Formula & Space group & Case & Functional & Remark & Result & expt. \\
\hline
zinc diphosphide & No. 160 & (11$\bar{2}$0) plane strained biaxially by -0.5% & r²SCAN & - & length of lattice vector c 14.84 angstrom; theoretical density 4.468 g/cm³; average nearest-neighbour interatomic distance 2.418 angstrom; min. Zn–1NN distance 2.592 angstrom; longest Zn bond length in the first coordination shell 2.677 angstrom; ε$_{zz}$ (z normal to the (11$\bar{2}$0) plane) 0.379 % & unstrained ZnP2 (phase not stated): density 3.51 g/cm³ \\
Na$_{2}$MgTiS$_{4}$ & No. 121 & - & r²SCAN & - & formation enthalpy -1.47 eV atom⁻¹ & - \\
Si13C & Imm2 & - & MEAM (force field) & - & incompressibility 105 GPa & - \\
Fe3S4 & R-3m & on the lattice of Bi3S4 & rVV10 & - & average nearest-neighbour interatomic distance 2.346 angstrom; Fe-site bond distance averaged over the first neighbor shell 2.497 angstrom & - \\
Hf$_{6}$Sn$_{2}$As & No. 189 & - & HSE06 & - & formation enthalpy -0.61 eV atom⁻¹ & - \\
C2N2Te3 & Pnma & - & DD-RSH-CAM & - & theoretical smallest valence-to-conduction band gap at the same k-point 2.957 eV & - \\
SrAuO$_{2}$ & No. 65 & - & GAM & - & theoretical band gap E$_{g}$ 0.00 eV & - \\
Hf$_{3}$FeIr$_{2}$ & No. 123 & - & PBEsol+DMFT & - & max. long-lived d moment (PM state) 0.811 μB; largest unscreened (instantaneous) d-shell local moment 1.821 μB; quasiparticle mass enhancement 1.629 & - \\
Co$_{2}$PdNi$_{3}$ & No. 10 & - & PBEsol & - & average volume per atom 11.2 Å3/atom & - \\
ordered Hf$_{0.5}$Zr$_{0.5}$NiGe & No. 31 & - & PBEsol & - & formation enthalpy -0.84 eV atom⁻¹ & - \\
PbMg$_{5}$Se$_{6}$ & No. 12 & - & MACE-MPA-0 (machine-learned potential) & - & incompressibility 58 GPa & - \\
Sr$_{2}$RhCoSi$_{2}$ & No. 115 & - & HSE06 & doubtful: it includes the strain energy of another functional's geometry & formation enthalpy -0.59 eV atom⁻¹ & - \\
Mg$_{6}$GeO$_{8}$ & No. 225 & - & PBEsol & - & conduction-band effective mass 0.35 m_0 & - \\
Ag$_{2}$LiSbTe$_{4}$ & No. 121 & - & HSE06 & doubtful: it includes the strain energy of another functional's geometry & formation enthalpy -0.29 eV atom⁻¹ & - \\
VNbTaO$_{6}$ & No. 102 & ferromagnetic order & optPBE-vdW & doubtful: it includes the strain energy of another functional's geometry & formation enthalpy -2.83 eV atom⁻¹ & - \\
Ag$_{5}$Li$_{3}$ & No. 123 & (110) plane strained biaxially by +1% & PBEsol & - & density of states within about 0.2 eV of the Fermi energy 0.335 states/eV per atom; strain energy E$_{s}$ 0.447 meV/atom; half-trace of the in-plane stress tensor (compression negative) 0.489 GPa & - \\